Calculated properties

B1 magnesium oxide, F_O–Sc_Mg center, minimum-energy configuration at every charge state
functional: DD-r2SCAN
remark: not checked against measurements
trace of the relaxation volume tensor for q = +1, EF at the VBM: 8.1 Å³
Ω_rel for q = +1 with EF at the conduction-band minimum: 18.5 Å³

cubic aluminum arsenide, Si_Al–Te_As center, minimum-energy configuration at every charge state
functional: HSE06 hybrid DFT
remark: the pair may not be bound; not checked against measurements
trace of the relaxation volume tensor for q = +2, EF at the VBM: 8.4 Å³
Ω_rel for q = +2 with EF at the conduction-band minimum: 1.5 Å³
gradient of formation energy against tensile biaxial strain, (001) plane, charge +2, p-type limit (EF at VBM): -42 meV/%
minimum ∂E_form/∂ε over orientations, uniaxial tension along [110] with lateral relaxation, charge state +2, Fermi level at Ev: -23 meV/%
strain coefficient of the formation energy (tension positive) for uniaxial loading along [110] with free lateral relaxation, most positive over orientations, charge +2, Fermi level at EV: -17 meV/%

monoclinic hafnium oxide, C_O–Nb_Hf center, minimum-energy configuration at every charge state
functional: HSE06 hybrid DFT
remark: not checked against measurements
trace of the relaxation volume tensor for q = +2, EF at the VBM: 0.7 Å³
Ω_rel for q = +2 with EF at the conduction-band minimum: 0.8 Å³

alpha-alumina, N_O–Zn_Al center, minimum-energy configuration at every charge state
functional: DD-r2SCAN
remark: not checked against measurements
trace of the relaxation volume tensor for q = -1, EF at the VBM: 7.7 Å³
Ω_rel for q = -1 with EF at the conduction-band minimum: -0.3 Å³

4H-silicon carbide, Ga_Si–Sc_Si center, minimum-energy configuration at every charge state
functional: DD-r2SCAN
remark: the pair may not be bound; not checked against measurements
trace of the relaxation volume tensor for q = -2, EF at the VBM: 14.7 Å³
Ω_rel for q = -2 with EF at the conduction-band minimum: 13.7 Å³
gradient of formation energy against tensile biaxial strain, (001) plane, charge -2, p-type limit (EF at VBM): -386 meV/%
minimum ∂E_form/∂ε over orientations, uniaxial tension along [100] with lateral relaxation, charge state -2, Fermi level at Ev: -157 meV/%
strain coefficient of the formation energy (tension positive) for uniaxial loading along [100] with free lateral relaxation, most positive over orientations, charge -2, Fermi level at EV: -153 meV/%

cubic yttrium oxide [Ia3̄, cubic], Ge_Y–N_O center, minimum-energy configuration at every charge state
functional: DD-r2SCAN
remark: not checked against measurements
Ω_rel at q = 0: -9.6 Å³
minimum dE_f/dε over defect orientations for biaxial tensile strain in the (001) plane, charge state 0: 57 meV/%
largest (most positive or least negative) strain derivative of the formation energy among defect orientations, (001) biaxial tension, q = 0: 115 meV/%
lowest slope of formation energy vs. tensile strain among defect orientations, uniaxial stress along [110], charge 0: -4 meV/%
highest slope of formation energy vs. tensile strain among defect orientations, uniaxial stress along [110], charge 0: 50 meV/%

wurtzite gallium nitride, Li_Ga–Zn_Ga center, minimum-energy configuration at every charge state
functional: r2SCAN meta-GGA
remark: not checked against measurements
trace of the relaxation volume tensor for q = -1, EF at the VBM: 3.1 Å³
Ω_rel for q = -1 with EF at the conduction-band minimum: -2.6 Å³
gradient of formation energy against tensile biaxial strain, (001) plane, charge -1, p-type limit (EF at VBM): -51 meV/%
minimum ∂E_form/∂ε over orientations, uniaxial tension along [100] with lateral relaxation, charge state -1, Fermi level at Ev: -46 meV/%
strain coefficient of the formation energy (tension positive) for uniaxial loading along [100] with free lateral relaxation, most positive over orientations, charge -1, Fermi level at EV: -3 meV/%

m-zirconia, C_O–Ti_Zr center, minimum-energy configuration at every charge state
functional: r2SCAN meta-GGA
remark: not checked against measurements
trace of the relaxation volume tensor for q = +4, EF at the VBM: 5.6 Å³
Ω_rel for q = +4 with EF at the conduction-band minimum: 6.1 Å³
gradient of formation energy against tensile biaxial strain, (001) plane, charge +4, p-type limit (EF at VBM): -83 meV/%
dE_f/dε (uniaxial stress ∥ [100], tensile ε > 0, q = +4, EF = E_VBM): 85 meV/%